Calculated properties

Formula	Case	Functional	Remark	Result
a free-standing (001) film of 6 cation layers cut from polar orthorhombic (Pca21) HfO2	polar axis c, at +3% biaxial strain, with 1 × (OH⁻ added on the positive face and H⁺ added on the negative face) per 28 Å² cell	r²SCAN+rVV10	not checked against measurements	mean bond length of OH bound to 2 cations (at the polarization's positive face) 2.28 Å; mean Bader charge of OH bound to 2 cations (at the polarization's positive face) -0.72 e
unsupported (111) nanosheet comprising 2 cationic layers of orthorhombic Pca21-ZrO2	bulk P along [001], H2O surface density of 4 per 46 Å² on each of the two faces	r²SCAN+rVV10	not checked against measurements	mean bond length of OH bound to 2 cations (at the polarization's negative face) 2.16 Å; mean Bader charge of OH bound to 2 cations (at the polarization's negative face) -0.69 e; mean Bader charge of H2O bound to no cations (at the polarization's negative face) 0.00 e; mean bond length of H2O bound to 1 cation (at the polarization's negative face) 2.36 Å; mean Bader charge of H2O bound to 1 cation (at the polarization's negative face) 0.01 e